Calculated properties

Q: What does r2SCAN give for orthorhombic nickel monosilicide (Pnma) (structure type MnP, b < a < c, biaxial tension with εxx = εyy and σzz = 0, z ⊥ (100))?
A: The in-plane normal stress component parallel to [010] at the stress maximum (positive if tensile) is 12.7 GPa, the normal stress along the in-plane direction transverse to [010] at the highest stress (tensile positive, compressive negative) is 13.0 GPa, the smallest nickel–nickel separation at maximum stress between atoms that were neighbours at zero strain is 2.47 angstrom, the maximum Ni-Ni distance at maximum stress among pairs that are neighbors at zero strain is 3.03 angstrom, the smallest silicon–silicon separation at maximum stress between atoms that were neighbours at zero strain is 2.75 angstrom and the maximum Si-Si distance at maximum stress among pairs that are neighbors at zero strain is 2.75 angstrom.

Q: What does r2SCAN give for hexagonal aluminium nitride (P6_3mc) (wurtzite phase, strained uniaxially along the (10-10) normal, zero transverse strain)?
A: The in-plane normal stress component parallel to [-12-10] at the stress maximum (positive if tensile) is 9.24 GPa, the normal stress along the in-plane direction transverse to [-12-10] at the highest stress (tensile positive, compressive negative) is 11.6 GPa, the minimum Al–N distance at maximum stress among atoms that are neighbors in the unstrained crystal is 1.92 angstrom and the longest Al-N distance at maximum stress among pairs that are neighbours in the undeformed lattice is 2.20 angstrom.

Task: estimate the r2SCAN result for cubic germanium (Fd-3m) (under uniaxial strain perpendicular to (110), in-plane lattice parameters fixed).
Answer: in-plane normal stress component parallel to [001] at the stress maximum (positive if tensile) 5.10 GPa, normal stress along the in-plane direction transverse to [001] at the highest stress (tensile positive, compressive negative) 1.47 GPa, smallest germanium–germanium separation at maximum stress between atoms that were neighbours at zero strain 2.51 angstrom and maximum Ge-Ge distance at maximum stress among pairs that are neighbors at zero strain 2.82 angstrom

Q: What does r2SCAN give for cubic elemental silicon (Fd-3m) (biaxial tension, εxx = εyy, σzz = 0, z ⊥ (111))?
A: The in-plane normal stress component parallel to [1-10] at the stress maximum (positive if tensile) is 18.7 GPa, the normal stress along the in-plane direction transverse to [1-10] at the highest stress (tensile positive, compressive negative) is 18.7 GPa, the smallest silicon–silicon separation at maximum stress between atoms that were neighbours at zero strain is 2.36 angstrom and the maximum Si-Si distance at maximum stress among pairs that are neighbors at zero strain is 2.70 angstrom.

Task: estimate the r2SCAN result for hexagonal carborundum (P6_3mc) (4H polytype, uniaxial strain perpendicular to (0001), fixed lateral lattice parameters).
Answer: in-plane normal stress component parallel to [2-1-10] at the stress maximum (positive if tensile) 2.15 GPa, normal stress along the in-plane direction transverse to [2-1-10] at the highest stress (tensile positive, compressive negative) 2.15 GPa, minimum Si–C distance at maximum stress among atoms that are neighbors in the unstrained crystal 1.9 angstrom and longest Si-C distance at maximum stress among pairs that are neighbours in the undeformed lattice 2.24 angstrom

Q: What does r2SCAN give for cubic nickel monoaluminide (Pm-3m) (biaxial tension, εxx = εyy, σzz = 0, z ⊥ (111)) (remark: past the first instability in r2SCAN)?
A: The in-plane normal stress component parallel to [1-10] at the stress maximum (positive if tensile) is 31.1 GPa, the normal stress along the in-plane direction transverse to [1-10] at the highest stress (tensile positive, compressive negative) is 31.1 GPa, the minimum Ni–Al distance at maximum stress among atoms that are neighbors in the unstrained crystal is 2.37 angstrom, the longest Ni-Al distance at maximum stress among pairs that are neighbours in the undeformed lattice is 2.87 angstrom, the smallest nickel–nickel separation at maximum stress between atoms that were neighbours at zero strain is 3.18 angstrom and the maximum Ni-Ni distance at maximum stress among pairs that are neighbors at zero strain is 3.18 angstrom.

Task: estimate the r2SCAN result for rhombohedral lithium metaniobate (R3c) (LiNbO3 prototype, isotropic in-plane tensile strain in (10-10), out-of-plane dimension relaxed).
Answer: in-plane normal stress component parallel to [-12-10] at the stress maximum (positive if tensile) 8.30 GPa and normal stress along the in-plane direction transverse to [-12-10] at the highest stress (tensile positive, compressive negative) 12.1 GPa

Task: estimate the r2SCAN result for cubic carbon (Fd-3m) (biaxial tension, εxx = εyy, σzz = 0, z ⊥ (110)).
Answer: in-plane normal stress component parallel to [001] at the stress maximum (positive if tensile) 104.1 GPa, normal stress along the in-plane direction transverse to [001] at the highest stress (tensile positive, compressive negative) 82.2 GPa, smallest carbon–carbon separation at maximum stress between atoms that were neighbours at zero strain 1.56 angstrom and maximum C-C distance at maximum stress among pairs that are neighbors at zero strain 1.84 angstrom